Computed values

Compound, Symmetry, System, Functional, E_surf [J/m2]
RbAgF3, Pm-3m, (110) surface, r2SCAN, 0.41
(1 0 0) BaSb2Te4 surface, I-42d, -, r2SCAN, 0.19